{"formula": "orthorhombic magnesium iron aluminum oxide (MgFeAlO4)", "sg": "No. 74", "xc": "PET-OMat-S (machine-learned potential)", "remark": "not the ground state", "bulk modulus B [GPa]": 176}
{"formula": "hexagonal titanium platinum telluride (Ti6PtTe2)", "sg": "No. 189", "xc": "PET-MAD-S 1.6 (machine-learned potential)", "bulk modulus B [GPa]": 129}
{"formula": "Al2SbP", "sg": "P-4m2", "xc": "SOGGA11", "bulk modulus B [GPa]": 69}
{"formula": "trigonal copper aluminum ditelluride", "sg": "No. 156", "xc": "PET-OMat-S (machine-learned potential)", "bulk modulus B [GPa]": 46}
{"formula": "monoclinic SrCaScAgTe4", "sg": "No. 10", "xc": "DFT (r2SCAN)", "bulk modulus B [GPa]": 46}
{"formula": "V8CrW3", "sg": "C2/m", "xc": "SevenNet-l3i5 (machine-learned potential)", "bulk modulus B [GPa]": 247}
{"formula": "monoclinic strontium calcium yttrium oxide (SrCa3Y2O6)", "sg": "No. 8", "xc": "MACE-MPA-0 (machine-learned potential)", "bulk modulus B [GPa]": 95}
{"formula": "rhombohedral Ga4BiSb3S8", "sg": "No. 166", "xc": "PET-OMat-S (machine-learned potential)", "bulk modulus B [GPa]": 52}
{"formula": "trigonal PbRuTeO6", "sg": "No. 149", "xc": "MACE-MPA-0 (machine-learned potential)", "bulk modulus B [GPa]": 79}
{"formula": "tetragonal potassium platinum gold oxide (K5PtAuO2)", "sg": "No. 123", "xc": "MACE-MPA-0 (machine-learned potential)", "bulk modulus B [GPa]": 20}
{"formula": "tetragonal La-Sc-Zn-In compound LaScZnIn", "sg": "No. 131", "xc": "DFT (r2SCAN)", "bulk modulus B [GPa]": 56}
{"formula": "Mg5SSe4", "sg": "I-4", "xc": "DFT (r2SCAN)", "bulk modulus B [GPa]": 52}
{"formula": "tetragonal Ca-Y-In compound Ca4YIn5", "sg": "No. 123", "xc": "SevenNet-l3i5 (machine-learned potential)", "bulk modulus B [GPa]": 38}
{"formula": "orthorhombic cadmium mercury selenide (CdHg2Se3)", "sg": "No. 36", "xc": "Stillinger-Weber (force field)", "bulk modulus B [GPa]": 52}
{"formula": "tetragonal Ca2HFCl2", "sg": "No. 115", "xc": "rVV10", "bulk modulus B [GPa]": 54}
{"formula": "Zr2TaSe5Te", "sg": "Cm", "xc": "r2SCAN+D3(BJ)", "bulk modulus B [GPa]": 34}
{"formula": "monoclinic barium strontium magnesium silicide (Ba4Sr3MgSi4)", "sg": "No. 6", "xc": "DFT (r2SCAN)", "bulk modulus B [GPa]": 30}
{"formula": "orthorhombic barium nickel silicide (BaNi2Si)", "sg": "No. 59", "xc": "DFT (PBEsol)", "bulk modulus B [GPa]": 70}
{"formula": "monoclinic Bi8O8TeS3", "sg": "No. 12", "xc": "MACE-MPA-0 (machine-learned potential)", "bulk modulus B [GPa]": 72}
{"formula": "W5Ag3", "sg": "Immm", "xc": "DFT (PBEsol)", "bulk modulus B [GPa]": 238}
{"formula": "tetragonal Ta-Nb-In compound Ta3Nb3In2", "sg": "No. 107", "xc": "DFT (r2SCAN)", "bulk modulus B [GPa]": 159}
{"formula": "trigonal Rh-Co-Ni compound Rh2Co3Ni", "sg": "No. 156", "xc": "DFT (PBEsol)", "bulk modulus B [GPa]": 247}
{"formula": "cubic Hf-Nb-Mn compound HfNbMn2", "sg": "No. 225", "xc": "DFT (PBEsol)", "bulk modulus B [GPa]": 206}
{"formula": "rhombohedral hafnium niobium tin silicide (Hf3Nb3SnSi)", "sg": "No. 148", "xc": "MACE-MPA-0 (machine-learned potential)", "bulk modulus B [GPa]": 136}
{"formula": "tetragonal titanium rhodium nickel boride (Ti2Rh4Ni2B)", "sg": "No. 139", "xc": "PET-OMat-S (machine-learned potential)", "bulk modulus B [GPa]": 213}
{"formula": "Sn3AsTe2", "sg": "C2/m", "xc": "DFT (PBEsol)", "bulk modulus B [GPa]": 53}
{"formula": "tetragonal sodium tetrathiotantalate", "sg": "No. 121", "xc": "SevenNet-0 (machine-learned potential)", "bulk modulus B [GPa]": 22}
{"formula": "monoclinic scandium aluminum nitride (Sc2AlN3)", "sg": "No. 11", "xc": "PET-MAD-S 1.6 (machine-learned potential)", "bulk modulus B [GPa]": 210}
{"formula": "Ga5P2As2Sb", "sg": "C2", "xc": "DFT (PBEsol)", "bulk modulus B [GPa]": 71}
{"formula": "Co2PtNi2", "sg": "C2/m", "xc": "EAM (force field)", "bulk modulus B [GPa]": 195}
{"formula": "monoclinic zirconium titanium telluride (Zr2TiTe6)", "sg": "No. 12", "xc": "rVV10", "bulk modulus B [GPa]": 31}
{"formula": "tetragonal lanthanum gallium selenide (La5GaSe4)", "sg": "No. 87", "xc": "MACE-MPA-0 (machine-learned potential)", "bulk modulus B [GPa]": 63}